DFT results

DFT (r2SCAN) predicts that TiTa2Mn [P4/mmm] has a distance between the nearest tantalum and manganese atoms of 2.64 angstrom and a distance between the nearest titanium and tantalum atoms of 2.85 angstrom.

r2SCAN+U gives YNiF5 [C2/c] a distance between the nearest nickel and fluorine atoms of 1.96 angstrom and a distance between the nearest yttrium and fluorine atoms of 2.13 angstrom.

DFT (r2SCAN) predicts that Bi3BS6 [Cmc21] has a distance between the nearest boron and sulfur atoms of 1.92 angstrom and a distance between the nearest bismuth and sulfur atoms of 2.68 angstrom.

DFT (r2SCAN) predicts that Ca2Rh2In [Immm] has a nearest-neighbour Rh–Rh distance of 2.57 angstrom, a distance between the nearest rhodium and indium atoms of 2.69 angstrom and a distance between the nearest calcium and rhodium atoms of 3.06 angstrom.

DFT (r2SCAN) predicts that Gd3B2N4 [Immm] has a distance between the nearest boron and nitrogen atoms of 1.47 angstrom and a distance between the nearest gadolinium and nitrogen atoms of 2.39 angstrom.

r2SCAN+rVV10 gives AgAlSnTe4 [I-4] a distance between the nearest aluminum and tellurium atoms of 2.64 angstrom, a distance between the nearest silver and tellurium atoms of 2.78 angstrom and a distance between the nearest tin and tellurium atoms of 2.78 angstrom.

r2SCAN+rVV10 predicts that SrUO2(TeO3)2 [C2/m] has a distance between the nearest uranium and oxygen atoms of 1.82 angstrom, a distance between the nearest tellurium and oxygen atoms of 1.84 angstrom and a distance between the nearest strontium and oxygen atoms of 2.46 angstrom.

r2SCAN+U predicts that La4Ni3FeO12 [P-1] has a distance between the nearest iron and oxygen atoms of 1.94 angstrom, a distance between the nearest nickel and oxygen atoms of 1.94 angstrom and a distance between the nearest lanthanum and oxygen atoms of 2.42 angstrom.